First-principles data

## Ba2BeH6 [Fm-3m]
r2SCANh results
formation energy: -0.53 eV atom⁻¹